Calculated properties

| Compound | Symmetry | System | Theory | Volume [Å³/atom] |
|---|---|---|---|---|
| GaV2N | P6_3/mmc | treated as non-magnetic | DFT-r2SCAN | 11.5 |